Task: estimate the r²SCAN result for Sc2TiRh3 (P4/mmm).
Answer: volume-normalised absorption cross-section of a small spherical particle in water over 400–700 nm 15 μm²/μm³ and volume-normalised absorption cross-section of a small spherical particle in water over 700–1350 nm 6.1 μm²/μm³

Task: estimate the r²SCAN result for L12 LaTl3.
Answer: volume-normalised absorption cross-section of a small spherical particle in water over 400–700 nm 22 μm²/μm³ and volume-normalised absorption cross-section of a small spherical particle in water over 700–1350 nm 3.3 μm²/μm³

Task: estimate the r²SCAN result for Mg2 Ru1 Sn1 (P63/mmc, #194).
Answer: volume-normalised absorption cross-section of a small spherical particle in water over 400–700 nm 23 μm²/μm³ and volume-normalised absorption cross-section of a small spherical particle in water over 700–1350 nm 7.7 μm²/μm³

Q: What does r²SCAN give for Au1 In1 Sr3 (C2/m, #12)?
A: The volume-normalised absorption cross-section of a small spherical particle in water over 400–700 nm is 41 μm²/μm³ and the volume-normalised absorption cross-section of a small spherical particle in water over 700–1350 nm is 7.0 μm²/μm³.

Q: What does r²SCAN give for Cu3 Li1 Mn1 Se4 (P-43m, #215)?
A: The volume-normalised absorption cross-section of a small spherical particle in water over 400–700 nm is 9.7 μm²/μm³ and the volume-normalised absorption cross-section of a small spherical particle in water over 700–1350 nm is 19 μm²/μm³.

Task: estimate the r²SCAN result for In3 Pd4 Sc2 (P-3m1, #164).
Answer: volume-normalised absorption cross-section of a small spherical particle in water over 400–700 nm 18 μm²/μm³ and volume-normalised absorption cross-section of a small spherical particle in water over 700–1350 nm 6.4 μm²/μm³

Q: What does r²SCAN give for La1 Ni2 Sc1 (Amm2, #38)?
A: The volume-normalised absorption cross-section of a small spherical particle in water over 400–700 nm is 15 μm²/μm³ and the volume-normalised absorption cross-section of a small spherical particle in water over 700–1350 nm is 5.9 μm²/μm³.

Task: estimate the r²SCAN result for Li1 Pa1 Pt6 (P4/mmm, #123).
Answer: volume-normalised absorption cross-section of a small spherical particle in water over 400–700 nm 10 μm²/μm³ and volume-normalised absorption cross-section of a small spherical particle in water over 700–1350 nm 4.3 μm²/μm³

Task: estimate the r²SCAN result for Al2 Pu1 (Fd-3m, #227).
Answer: volume-normalised absorption cross-section of a small spherical particle in water over 400–700 nm 13 μm²/μm³ and volume-normalised absorption cross-section of a small spherical particle in water over 700–1350 nm 5.0 μm²/μm³

Task: estimate the r²SCAN result for Cu4 In1 Sc5 (P4/mmm, #123).
Answer: volume-normalised absorption cross-section of a small spherical particle in water over 400–700 nm 21 μm²/μm³ and volume-normalised absorption cross-section of a small spherical particle in water over 700–1350 nm 9.9 μm²/μm³

Q: What does r²SCAN give for Nb1 Ta2 Zr1 (P4/mmm, #123)?
A: The volume-normalised absorption cross-section of a small spherical particle in water over 400–700 nm is 16 μm²/μm³ and the volume-normalised absorption cross-section of a small spherical particle in water over 700–1350 nm is 3.9 μm²/μm³.

Q: What does r²SCAN give for Au1 Ca5 Pb4 (P4/mmm, #123)?
A: The volume-normalised absorption cross-section of a small spherical particle in water over 400–700 nm is 33 μm²/μm³ and the volume-normalised absorption cross-section of a small spherical particle in water over 700–1350 nm is 3.0 μm²/μm³.